Task: estimate the LDA result for wz-AlN:B (16.7 at.% of cations) with B in unbroken [0001] columns (relaxed lattice, Al40B8N48 simulation cell, single ferroelectric domain) (remark: not checked against measurements).
Answer: e33 1.68 C/m², e31 -0.63 C/m², e15 -0.27 C/m² and effective piezoelectric stress coefficient e31,f of a clamped film -1.19 C/m²

Q: What does r2SCAN give for ZrO2 (polar orthorhombic Pca2₁) doped with Ba on 6.25% of the cation sublattice and charge-balanced by vacancies on 3.12% of O sites (stress-free, one Zr30Ba2O62 SQS, monodomain, 1 = long axis, 3 = polarization direction with fluorite as the nonpolar reference) (remark: not checked against measurements)?
A: The e33 is -1.57 C/m², the e31 is -1.89 C/m², the e32 is -2.39 C/m², the e15 is -0.46 C/m² and the e24 is 0.50 C/m².

Task: estimate the LDA result for wurtzite AlN with Ge on 18.8% of the cation sites and compensating vacancies on 6.25% of the cation sites (stress-free, one quasi-random Al36Ge9N48 cell, single domain) (remark: not checked against measurements).
Answer: e33 1.62 C/m², e31 -0.68 C/m², e15 -0.35 C/m² and effective piezoelectric stress coefficient e31,f of a clamped film -1.17 C/m²

Q: What does r2SCAN+rVV10 give for polar orthorhombic (Pca21) HfO2 with Sc on 3.12% of the cation sites and H on 1.56% of the anion sites (stress-free, one quasi-random Hf31ScO63H cell, single domain, axis 1 the long one and 3 along the polarization as counted from fluorite) (remark: not checked against measurements)?
A: The e33 is -1.32 C/m², the e31 is -1.51 C/m², the e32 is -1.42 C/m², the e15 is -0.23 C/m² and the e24 is 0.60 C/m².

Q: What does HSE06 give for polar orthorhombic (Pca21) HfO2 with Sc on 12.5% of the cation sites and Nb on 12.5% of the cation sites (stress-free, one quasi-random Hf24Sc4Nb4O64 cell, single domain, axis 1 the long one and 3 along the polarization as counted from fluorite) (remark: not checked against measurements)?
A: The e33 is -1.43 C/m², the e31 is -2.64 C/m², the e32 is -1.75 C/m², the e15 is -0.49 C/m² and the e24 is 0.58 C/m².

Task: estimate the r2SCAN+rVV10 result for charge-compensated La/Y co-doped polar orthorhombic Hf0.5Zr0.5O2 (Pca2_1) with La on 3.12% and Y on 3.12% of cation sites and vacancies on 1.56% of O sites (stress-free, one Hf15Zr15LaYO63 SQS, monodomain, 1 = long axis, 3 = polarization direction with fluorite as the nonpolar reference) (remark: not checked against measurements).
Answer: e33 -1.58 C/m², e31 -1.42 C/m², e32 -1.75 C/m², e15 -0.21 C/m² and e24 0.63 C/m²

Q: What does r2SCAN+rVV10 give for wurtzite GaN with Mg on 16.7% of the cation sites and Ti on 16.7% of the cation sites (stress-free, one quasi-random Ga32Mg8Ti8N48 cell, single domain) (remark: not checked against measurements)?
A: The e33 is 1.15 C/m², the e31 is -0.44 C/m², the e15 is -0.24 C/m² and the effective piezoelectric stress coefficient e31,f of a clamped film is -0.88 C/m².

Task: estimate the r2SCAN result for Hf/C co-substituted wurtzite Al0.75Sc0.25N (2.08% of cation sites Hf, 2.08% of anion sites C) (zero pressure, one Al35Sc12HfCN47 SQS, single-domain state) (remark: not checked against measurements).
Answer: e33 2.34 C/m², e31 -0.71 C/m², e15 -0.24 C/m² and effective piezoelectric stress coefficient e31,f of a clamped film -1.96 C/m²

Task: estimate the PBEsol result for charge-compensated La/Ce co-doped polar orthorhombic ZrO2 (Pca2_1) with La on 6.25% and Ce on 3.12% of cation sites and vacancies on 1.56% of O sites (stress-free, one Zr29La2CeO63 SQS, monodomain, 1 = long axis, 3 = polarization direction with fluorite as the nonpolar reference) (remark: not checked against measurements).
Answer: e33 -1.50 C/m², e31 -1.05 C/m², e32 -1.59 C/m², e15 -0.18 C/m² and e24 0.78 C/m²

Task: estimate the r2SCAN result for ZrO2 (polar orthorhombic Pca2₁) doped with Ga on 6.25% of the cation sublattice and charge-balanced by vacancies on 1.56% of O sites (biaxially strained (-2%) (001) film, one Zr30Ga2O63 special quasi-random supercell, monodomain state, direction 1 the long axis and direction 3 the polar axis, with P measured from fluorite) (remark: not checked against measurements; functionals disagree widely).
Answer: e33 -0.30 C/m²

Task: estimate the PBEsol result for Y-substituted wurtzite AlN (33.3% cation-site substitution) ((0001) monodomain film, in-plane biaxial strain -1%, a single quasi-random Al32Y16N48 configuration) (remark: not checked against measurements).
Answer: e33 2.00 C/m², e31 -0.87 C/m², e15 -0.52 C/m² and effective piezoelectric stress coefficient e31,f of a clamped film -2.00 C/m²

Task: estimate the PBEsol result for Lu-substituted wurtzite Al0.75Sc0.25N (4.17% cation-site substitution) (zero pressure, one Al34Sc12Lu2N48 SQS, single-domain state) (remark: not checked against measurements).
Answer: e33 2.39 C/m², e31 -0.74 C/m², e15 -0.28 C/m² and effective piezoelectric stress coefficient e31,f of a clamped film -2.18 C/m²

Q: What does r2SCAN+rVV10 give for HfO2 (polar orthorhombic Pca2₁) doped with La on 6.25% of the cation sublattice and charge-balanced by vacancies on 1.56% of O sites (biaxially strained (0%) (111) film, one Hf30La2O63 special quasi-random supercell, monodomain state, direction 1 the long axis and direction 3 the polar axis, with P measured from fluorite) (remark: not checked against measurements)?
A: The e33 is -1.41 C/m², the e31 is -1.62 C/m², the e32 is -1.51 C/m², the e15 is -0.29 C/m² and the e24 is 0.58 C/m².

Task: estimate the r2SCAN result for Si-doped o-HfO2 (Pca2₁) at 6.25% of the cation sites, with the dopants layered in successive adjacent cation planes perpendicular to b (mechanically free, Hf30Si2O64 cell, monodomain, long axis as 1, polarization as 3, sign of P taken from the fluorite reference) (remark: not checked against measurements; the polar phase is strongly distorted; linear only in small strains).
Answer: e33 -1.26 C/m², e31 -1.86 C/m², e32 -0.76 C/m², e15 -0.20 C/m² and e24 1.04 C/m²

Q: What does r2SCAN+rVV10 give for o-HfO2 (Pca2₁, polar) with 1.56% of O sites vacant and uncompensated (monodomain (111) film under +2% biaxial epitaxial strain, Hf32O63 cell, long axis along 1, polarization (relative to fluorite) along 3) (remark: not checked against measurements)?
A: The e33 is -1.51 C/m², the e31 is -2.28 C/m², the e32 is -1.61 C/m², the e15 is -0.40 C/m² and the e24 is 0.63 C/m².

Task: estimate the r2SCAN+rVV10 result for wurtzite Zn0.67Mg0.33O with Al on 4.17% of the cation sites and compensating vacancies on 2.08% of the cation sites (stress-free, one quasi-random Zn29Mg16Al2O48 cell, single domain) (remark: not checked against measurements).
Answer: e33 1.49 C/m², e31 -0.66 C/m², e15 -0.47 C/m² and effective piezoelectric stress coefficient e31,f of a clamped film -1.50 C/m²

Q: What does LDA give for polar orthorhombic (Pca21) Hf0.5Zr0.5O2 with Sr on 3.12% of the cation sites and compensating vacancies on 1.56% of the O sites ((111) film at -1% biaxial strain, one quasi-random Zr16Hf15SrO63 cell, single domain, axis 1 the long one and 3 along the polarization as counted from fluorite) (remark: not checked against measurements)?
A: The e33 is -1.88 C/m², the e31 is -0.96 C/m², the e32 is -1.71 C/m², the e15 is -0.11 C/m² and the e24 is 0.68 C/m².

Task: estimate the PBEsol result for wurtzite-type GaN with zinc substituted on 16.7% and titanium on 16.7% of the cation sites ((0001) monodomain film, in-plane biaxial strain -2%, a single quasi-random Ga32Zn8Ti8N48 configuration) (remark: not checked against measurements).
Answer: e33 0.57 C/m², e31 -0.59 C/m², e15 -0.32 C/m² and effective piezoelectric stress coefficient e31,f of a clamped film -0.79 C/m²

Q: What does LDA give for wurtzite Al0.67Sc0.33N with B on 16.7% of the cation sites ((0001) film at 0% biaxial strain, one quasi-random Al24Sc16B8N48 cell, single domain) (remark: not checked against measurements)?
A: The e33 is 2.88 C/m², the e31 is -0.74 C/m², the e15 is -0.21 C/m² and the effective piezoelectric stress coefficient e31,f of a clamped film is -2.80 C/m².

Task: estimate the LDA result for polar Pca2₁ ZrO2 with cation-site Gd and anion-site F fractions of 3.12% and 1.56% respectively (stress-free, one Zr31GdO63F SQS, monodomain, 1 = long axis, 3 = polarization direction with fluorite as the nonpolar reference) (remark: not checked against measurements).
Answer: e33 -1.75 C/m², e31 -1.18 C/m², e32 -1.69 C/m², e15 -0.18 C/m² and e24 0.77 C/m²

Q: What does r2SCAN+rVV10 give for polar orthorhombic (Pca21) Hf0.5Zr0.5O2 with Bi on 18.8% of the cation sites and compensating vacancies on 4.69% of the O sites (stress-free, one quasi-random Hf13Zr13Bi6O61 cell, single domain, axis 1 the long one and 3 along the polarization as counted from fluorite) (remark: not checked against measurements)?
A: The e33 is -0.15 C/m², the e31 is -0.66 C/m², the e32 is -1.58 C/m², the e15 is -0.07 C/m² and the e24 is 0.62 C/m².

Task: estimate the LDA result for polar orthorhombic (Pca21) HfO2 with Ce on 18.8% of the cation sites (stress-free, one Hf26Ce6O64 SQS, monodomain, 1 = long axis, 3 = polarization direction with fluorite as the nonpolar reference) (remark: not checked against measurements).
Answer: e33 -1.40 C/m², e31 -0.73 C/m², e32 -1.11 C/m², e15 0.00 C/m² and e24 0.73 C/m²

Task: estimate the r2SCAN+rVV10 result for wurtzite-type AlN with calcium substituted on 16.7% and tin on 16.7% of the cation sites (zero pressure, one Al32Ca8Sn8N48 SQS, single-domain state) (remark: not checked against measurements).
Answer: e33 1.39 C/m², e31 -0.65 C/m², e15 -0.38 C/m² and effective piezoelectric stress coefficient e31,f of a clamped film -1.19 C/m²

Task: estimate the HSE06 result for wurtzite Al0.75Sc0.25N with Mg on 4.17% of the cation sites and Si on 4.17% of the cation sites (stress-free, one quasi-random Al32Sc12Si2Mg2N48 cell, single domain) (remark: not checked against measurements).
Answer: e33 2.26 C/m², e31 -0.70 C/m², e15 -0.27 C/m² and effective piezoelectric stress coefficient e31,f of a clamped film -1.90 C/m²

Task: estimate the r2SCAN result for wurtzite AlN with P on 8.33% of the anion sites (stress-free, Al48P4N44 cell, single domain) (remark: not checked against measurements).
Answer: e33 1.50 C/m², e31 -0.49 C/m², e15 -0.26 C/m² and effective piezoelectric stress coefficient e31,f of a clamped film -0.88 C/m²

Task: estimate the LDA result for charge-compensated Al/Ga co-doped polar orthorhombic ZrO2 (Pca2_1) with Al on 3.12% and Ga on 3.12% of cation sites and vacancies on 1.56% of O sites (stress-free, one Zr30AlGaO63 SQS, monodomain, 1 = long axis, 3 = polarization direction with fluorite as the nonpolar reference) (remark: not checked against measurements; functionals disagree widely).
Answer: e33 -1.79 C/m²

Task: estimate the PBEsol result for wurtzite Al0.75Sc0.25N with Zn on 2.08% of the cation sites and Zr on 2.08% of the cation sites (stress-free, one quasi-random Al34Sc12ZrZnN48 cell, single domain) (remark: not checked against measurements).
Answer: e33 2.35 C/m², e31 -0.73 C/m², e15 -0.30 C/m² and effective piezoelectric stress coefficient e31,f of a clamped film -2.09 C/m²

Q: What does PBEsol give for wurtzite-type AlN with zinc substituted on 8.33% and hafnium on 8.33% of the cation sites ((0001) monodomain film, in-plane biaxial strain -2%, a single quasi-random Al40Zn4Hf4N48 configuration) (remark: not checked against measurements)?
A: The e33 is 1.48 C/m², the e31 is -0.80 C/m², the e15 is -0.48 C/m² and the effective piezoelectric stress coefficient e31,f of a clamped film is -1.32 C/m².

Task: estimate the LDA result for polar orthorhombic (Pca21) HfO2 with Sc on 6.25% of the cation sites and compensating vacancies on 1.56% of the O sites ((001) film at +3% biaxial strain, one quasi-random Hf30Sc2O63 cell, single domain, axis 1 the long one and 3 along the polarization as counted from fluorite) (remark: not checked against measurements).
Answer: e33 -2.21 C/m², e31 -2.87 C/m², e32 -1.78 C/m², e15 -0.59 C/m² and e24 0.40 C/m²

Q: What does r2SCAN+rVV10 give for Zn/O co-substituted wurtzite GaN (8.33% of cation sites Zn, 8.33% of anion sites O) (zero pressure, one Ga44Zn4N44O4 SQS, single-domain state) (remark: not checked against measurements)?
A: The e33 is 0.82 C/m², the e31 is -0.44 C/m², the e15 is -0.32 C/m² and the effective piezoelectric stress coefficient e31,f of a clamped film is -0.66 C/m².

Q: What does PBEsol give for Pca2₁ Hf0.5Zr0.5O2 (biaxially strained (+1%) (111) film, one Hf16Zr16O64 special quasi-random supercell, monodomain state, direction 1 the long axis and direction 3 the polar axis, with P measured from fluorite) (remark: not checked against measurements)?
A: The e33 is -1.37 C/m², the e31 is -1.86 C/m², the e32 is -1.63 C/m², the e15 is -0.31 C/m² and the e24 is 0.73 C/m².

Task: estimate the r2SCAN result for Zn/O co-substituted wurtzite Al0.75Sc0.25N (8.33% of cation sites Zn, 8.33% of anion sites O) (zero pressure, one Al32Sc12Zn4N44O4 SQS, single-domain state) (remark: not checked against measurements).
Answer: e33 2.26 C/m², e31 -0.69 C/m², e15 -0.27 C/m² and effective piezoelectric stress coefficient e31,f of a clamped film -1.88 C/m²